Computed values

Pb4CdSTe4 [R-3m], +3% uniaxial strain along [1-100] by r²SCAN+rVV10 => strain-induced change in total energy 3.880 meV per atom, uniaxial stress (tension positive) 1.296 GPa
ZnHf2N [R-3m, No. 166], -2.4% equibiaxial strain in (0001) by PET-OMat-S (machine-learned potential) => strain-induced change in total energy 17.45 meV per atom, average in-plane stress (tensile positive) -7.577 GPa